[AM05] WAlO4 (#88): density of states within about 0.4 eV of the Fermi level = 0.462 states/eV per atom
[r2SCAN] HfTiNi2Cu2In2 (#115), Sn_In center (site 1 of 2), on 1 of 8 sublattice sites: lattice constant a = 4.386 Å, lattice constant c = 6.217 Å, mean distance from the doped site to its 8 nearest neighbours = 2.717 Å, change in volume per atom = -0.003 %
[r2SCAN] YPdBC (#129), neutral Vac_B center, simulation box of 32 atoms: density of states within about 0.4 eV of the Fermi level = 0.183 states/eV per atom
[r2SCAN] Pd4CuAl3 (P4/mmm), (110) surface, 8.6 Å film: surface energy = 1.4 J/m²
[HSE06] U2N2Te (#164): density of states within about 0.4 eV of the Fermi level = 0.404 states/eV per atom, spin polarisation near the Fermi level = 99.48 %, largest spin moment on one atom = 1.582 μB
[r2SCAN+D3(BJ)] In3GaSb4Se4Te8 (#6): formation energy = -0.3 eV per atom
[r2SCAN] LiMnF4(010) surface (#14), film 7.0 angstroms in thickness: electron affinity = 5.8 eV
[rev-vdW-DF2] Ta5C2N3 (#8), neutral Vac_Ta center (site 1 of 5), 30-atom cell, μ_i = μ_i(pure element) (remark: doubtful: it includes the strain energy of another functional's geometry): formation energy = 4.2 eV
[r2SCAN] Be3ZnS3Se (R3m): lattice constant a = 3.583 Å, lattice constant c = 35.47 Å
[HSE06] ZrPtS3Te (#156): theoretical widest gap near the Fermi level = 0.538 eV, theoretical gap between filled and empty levels = 0.538 eV
[HSE06] HfCoAl2 (#123), Zr_Hf center, on 1 of 8 sublattice sites (remark: doubtful): spin polarisation near the Fermi level = -23.99 %, net spin moment of the cell = 8.24 μB
[HSE06] Pb3Sn2Se2Te3(100) surface (#12), film 12.7 angstroms in thickness: ionization potential = 4.5 eV
[r2SCAN+rVV10] Mn4Fe2GeSi (#115), neutral Fe_Si center, 32-atom cell, μ_i = μ_i(pure element): formation energy = 1.1 eV
[r2SCAN] MgIrP (#14), Fe_Ir center, on 1 of 8 sublattice sites: density of states within about 0.4 eV of the Fermi level = 0.278 states/eV per atom
[r2SCAN] K2MgC2O6 (#166), Ag_Mg center, on 1 of 4 sublattice sites: lattice constant a = 5.196 Å, lattice constant c = 17.39 Å, mean distance from the doped site to its 6 nearest neighbours = 2.329 Å, change in volume per atom = 2.894 %
[HSE06] Sc8Ta(001) surface (#139), film 6.7 angstroms in thickness: work function = 3.1 eV
[PET-MAD-S 1.6 (machine-learned potential)] Rb2CaBr4 (#12): bulk modulus = 16 GPa
[HSE06] TaNb3P4 (#1), neutral Vac_Nb center (site 3 of 4), simulation box of 32 atoms: theoretical gap between filled and empty levels = 0.000 eV
[HISS] Ti2Ta2Ru3Cu (R3m): density of states within about 0.4 eV of the Fermi level = 0.292 states/eV per atom
[PBEsol] Cr5Ir (#123): net magnetic moment = 0.1 μB per atom
[PBEsol] HfTiSiGeO8 (#44) (remark: doubtful: the cell and its end members may not have kept one structure): energy of mixing from HfTiGe2O8 and HfTiSi2O8 in the Imm2 structure = 2.025 meV/atom
[HISS] Pd3CuO6 (R3), neutral Cu vacancy, 40-atom cell: density of states within about 0.4 eV of the Fermi level = 0.279 states/eV per atom
[PBEsol] HfCu4Zn4(100) surface (#139), film 12.6 angstroms in thickness: density of states within about 0.2 eV of the Fermi level = 0.402 states/eV per atom
[MACE-MPA-0 (machine-learned potential)] Co2CuAl2(110) surface (#139), film 8.0 angstroms in thickness: surface energy = 1.6 J/m²